Relaxed structures from a DFT study of SiI3 adsorbed on Ni-terminated δ-Ni2Si(100) (axes b < a < c) precovered with 13.4 Si per nm²

They can include metastable forms and reference structures, such as a clean host or a free molecule. Learned potentials proposed many of the starting structures, and made any amorphous part.

A slab (I3Ni48Si39), relaxed in rev-vdW-DF2 with the first 32 atoms held:
90
Lattice="10.2355 0 0 -0.551 10.2207 0 0 0 25" pbc="T T F"
Ni 0.311 1.679 6
Ni 7.85 4.234 6
Ni 5.154 6.789 6
Ni 2.457 9.344 6
Ni 4.737 0.949 6.646
Ni 2.041 3.504 6.646
Ni 9.58 6.059 6.646
Ni 6.883 8.614 6.646
Si 9.008 0.055 6.872
Si 6.311 2.61 6.872
Si 3.615 5.165 6.872
Si 0.918 7.72 6.872
Si 2.542 1.332 7.232
Si -0.155 3.887 7.232
Si 7.384 6.443 7.232
Si 4.687 8.998 7.232
Ni 8.507 2.226 7.459
Ni 5.81 4.782 7.459
Ni 3.114 7.337 7.459
Ni 0.417 9.892 7.459
Ni 6.777 0.401 8.104
Ni 4.081 2.956 8.104
Ni 1.384 5.511 8.104
Ni 8.923 8.067 8.104
Ni 0.762 2.154 8.508
Ni 8.3 4.709 8.508
Ni 5.604 7.264 8.508
Ni 2.907 9.819 8.508
Ni 9.268 0.329 9.154
Ni 6.571 2.884 9.154
Ni 3.874 5.439 9.154
Ni 1.178 7.994 9.154
Si 5.003 1.227 9.304
Si 2.3 3.784 9.298
Si 9.844 6.335 9.317
Si 7.145 8.893 9.29
Si 8.766 2.508 9.695
Si 6.088 5.052 9.689
Si 3.383 7.598 9.735
Si 0.657 10.185 9.711
Ni 2.807 1.618 9.889
Ni 0.091 4.152 9.933
Ni 7.647 6.714 9.917
Ni 4.95 9.278 9.909
Ni 7.297 0.901 10.645
Ni 1.843 5.964 10.584
Ni 9.368 8.598 10.641
Ni 4.584 3.489 10.68
Ni 2.392 9.327 11.001
Ni 5.113 6.64 11.124
Ni 0.165 1.598 11.153
Ni 7.742 4.107 11.197
Ni 6.851 8.587 11.547
Ni 4.658 0.918 11.56
Ni 2.041 3.431 11.564
Ni 9.507 6.023 11.594
Si 0.833 7.637 11.9
Si 6.242 2.51 11.976
Si 3.537 5.082 12.031
Si 2.44 1.244 12.107
Si 7.303 6.397 12.145
Si 4.627 8.933 12.143
Si 8.383 10.195 12.115
Si -0.179 3.815 12.177
Ni 3.036 7.355 12.397
Ni 0.444 9.792 12.586
Ni 5.749 4.788 12.837
Ni 8.532 2.197 12.852
Ni 6.644 0.329 13.032
Ni 1.338 5.411 13.033
Ni 3.927 2.724 13.23
Ni 8.764 7.999 13.229
Si 7.846 4.258 13.709
Si 4.921 6.72 13.799
Si 0.225 1.454 13.882
Si 6.64 8.448 14.028
Si 2.169 9.022 14.039
Si 4.466 0.573 14.051
Si 1.853 3.302 14.066
Si 9.518 5.988 14.102
Si 7.26 1.881 14.717
Si 5.5 3.477 14.698
Si 2.691 6.752 14.668
Si -0.249 9.364 14.808
Si 1.127 5.156 15.48
Si 5.767 10.125 15.523
Si 5.642 4.199 16.934
I 5.513 6.604 17.539
I 7.978 3.501 17.582
I 3.991 2.898 18.238

A slab (I3Ni48Si39), relaxed in rev-vdW-DF2 with the first 32 atoms held:
90
Lattice="10.2355 0 0 -0.551 10.2207 0 0 0 25" pbc="T T F"
Ni 0.311 1.679 6
Ni 7.85 4.234 6
Ni 5.154 6.789 6
Ni 2.457 9.344 6
Ni 4.737 0.949 6.646
Ni 2.041 3.504 6.646
Ni 9.58 6.059 6.646
Ni 6.883 8.614 6.646
Si 9.008 0.055 6.872
Si 6.311 2.61 6.872
Si 3.615 5.165 6.872
Si 0.918 7.72 6.872
Si 2.542 1.332 7.232
Si -0.155 3.887 7.232
Si 7.384 6.443 7.232
Si 4.687 8.998 7.232
Ni 8.507 2.226 7.459
Ni 5.81 4.782 7.459
Ni 3.114 7.337 7.459
Ni 0.417 9.892 7.459
Ni 6.777 0.401 8.104
Ni 4.081 2.956 8.104
Ni 1.384 5.511 8.104
Ni 8.923 8.067 8.104
Ni 0.762 2.154 8.508
Ni 8.3 4.709 8.508
Ni 5.604 7.264 8.508
Ni 2.907 9.819 8.508
Ni 9.268 0.329 9.154
Ni 6.571 2.884 9.154
Ni 3.874 5.439 9.154
Ni 1.178 7.994 9.154
Si 5.002 1.227 9.303
Si 2.3 3.783 9.298
Si 9.844 6.335 9.316
Si 7.145 8.893 9.29
Si 8.766 2.508 9.695
Si 6.088 5.052 9.69
Si 3.383 7.598 9.735
Si 0.657 10.185 9.71
Ni 2.807 1.618 9.889
Ni 0.092 4.152 9.933
Ni 7.647 6.714 9.917
Ni 4.95 9.278 9.908
Ni 7.297 0.9 10.644
Ni 1.843 5.964 10.584
Ni 9.369 8.598 10.641
Ni 4.584 3.489 10.679
Ni 2.392 9.328 11.001
Ni 5.113 6.641 11.123
Ni 0.166 1.597 11.152
Ni 7.744 4.107 11.197
Ni 6.851 8.587 11.547
Ni 4.659 0.919 11.559
Ni 2.041 3.431 11.564
Ni 9.508 6.023 11.594
Si 0.833 7.638 11.899
Si 6.243 2.51 11.975
Si 3.538 5.083 12.029
Si 2.441 1.244 12.107
Si 7.304 6.397 12.145
Si 4.627 8.933 12.143
Si 8.383 10.195 12.115
Si -0.178 3.815 12.177
Ni 3.036 7.355 12.397
Ni 0.444 9.792 12.587
Ni 5.749 4.788 12.835
Ni 8.533 2.197 12.851
Ni 6.644 0.33 13.03
Ni 1.34 5.411 13.033
Ni 3.928 2.724 13.231
Ni 8.763 7.999 13.229
Si 7.845 4.258 13.71
Si 4.921 6.72 13.799
Si 0.224 1.453 13.881
Si 6.64 8.447 14.028
Si 2.169 9.022 14.04
Si 4.466 0.571 14.051
Si 1.853 3.301 14.066
Si 9.518 5.988 14.1
Si 7.261 1.879 14.716
Si 5.503 3.476 14.698
Si 2.69 6.751 14.667
Si -0.25 9.363 14.808
Si 1.125 5.155 15.48
Si 5.768 10.124 15.523
Si 5.655 4.201 16.93
I 5.547 6.612 17.52
I 7.984 3.486 17.581
I 3.996 2.92 18.243
